GdAuTi2O6 in Pmc21, (012) surface / r2SCAN / surface energy per unit area: 1.00 J/m2
In5SbTe4 in I4/mmm, (110) surface / r2SCAN+rVV10 / surface energy per unit area: 0.39 J/m2
PbHfS3 in Cmcm, No. 63, (041) surface plane / r2SCAN+rVV10 / surface energy per unit area: 0.55 J/m2
LaCuZnP2 in P3m1, (01-12) surface / r2SCAN / surface energy per unit area: 0.71 J/m2
MgAl3NOF12 in Cm, No. 8, (31-1) surface plane / r2SCAN+rVV10 (remark: may be polar) / surface energy per unit area: 0.75 J/m2
ScNi in Pm-3m, No. 221, (211) surface plane, spin polarization neglected / r2SCAN / surface energy per unit area: 1.61 J/m2
Mg2BeN2 in I4/mmm, No. 139, (101) surface plane / r2SCAN / surface energy per unit area: 0.89 J/m2
Zn3Be2S5 in C2, No. 5, (10-2) surface plane / r2SCAN / surface energy per unit area: 0.59 J/m2
Ca3Mg5Zn10 in Cc, No. 9, (11-1) surface plane / r2SCAN / surface energy per unit area: 0.90 J/m2
Sn4S5 in I4/m, (100) surface / r2SCAN (remark: perhaps lowered by a distortion) / surface energy per unit area: 0.12 J/m2
Sc2SnSbTe2 in P-4m2, No. 115, (001) surface plane / r2SCAN+rVV10 / surface energy per unit area: 0.56 J/m2
KTeO3 in Fm-3m, (221) surface / r2SCAN (remark: may be polar) / surface energy per unit area: 0.49 J/m2
Tl2Ni2O7 in Fd-3m, No. 227, (211) surface plane, spin polarization neglected / r2SCAN+U / surface energy per unit area: 1.27 J/m2
BaSr2PN in P63/mmc, (10-11) surface / r2SCAN (remark: perhaps lowered by a distortion) / surface energy per unit area: 0.62 J/m2
AgCuHgGeTe4 in I-4, (102) surface / r2SCAN+rVV10 / surface energy per unit area: 0.42 J/m2
Th5SnO12 in Pca21, (120) surface / r2SCAN / surface energy per unit area: 1.63 J/m2
CaTiTeO6 in P312, No. 149, (2-1-12) surface plane / r2SCAN / surface energy per unit area: 1.00 J/m2
Ca4Y2Pb2CO in P4/mmm, (100) surface / r2SCAN / surface energy per unit area: 1.07 J/m2
La14Ti12O45 in P-3, No. 147, (10-10) surface plane / r2SCAN / surface energy per unit area: 1.26 J/m2
BaAg4Cd in Cmmm, No. 65, (221) surface plane / PBEsol / surface energy per unit area: 0.76 J/m2
FeAlN2 in P-4m2, No. 115, (201) surface plane / r2SCAN (remark: may be polar) / surface energy per unit area: 2.15 J/m2
YHfTaO6 in P312, (0001) surface / r2SCAN / surface energy per unit area: 1.09 J/m2
CoNiPt in Cmcm, No. 63, (130) surface plane / r2SCAN / surface energy per unit area: 2.15 J/m2
KHg in P-1, No. 2, (100) surface plane / r2SCAN / surface energy per unit area: 0.18 J/m2
La3Cu3Bi2Sb2 in I213, No. 199, (100) surface plane / r2SCAN (remark: may be polar) / surface energy per unit area: 0.99 J/m2
γ-magnesium silver antimonide, (111) surface plane / r2SCAN (remark: may be polar) / surface energy per unit area: 0.41 J/m2
Tl5SrTiNbSe8 in P21212, (013) surface / r2SCAN+rVV10 / surface energy per unit area: 0.33 J/m2
MnRh2O4 in P2/m, (001) surface / r2SCAN+U / surface energy per unit area: 1.00 J/m2
Cs2Au3 in Immm, No. 71, (100) surface plane / r2SCAN / surface energy per unit area: 0.20 J/m2
Ag2MgSiTe4 in I-4, No. 82, (101) surface plane / r2SCAN+rVV10 / surface energy per unit area: 0.41 J/m2
Ba4PdSb2 in I-42d, No. 122, (101) surface plane / r2SCAN+rVV10 (remark: may be polar) / surface energy per unit area: 0.67 J/m2
RuSb2O6 in P42/mnm, No. 136, (110) surface plane / r2SCAN / surface energy per unit area: 0.52 J/m2